SevenNet-0 (machine-learned potential) run on tetragonal Pb2Fe5Ge in I4/mmm finished: elastic constant C44 = 57.84 GPa, Poisson's ratio (Hill average) = 0.399, longitudinal speed of sound in a polycrystal = 3.815 km/s, transverse speed of sound in a polycrystal = 1.566 km/s, elastic Debye temperature = 212.0 K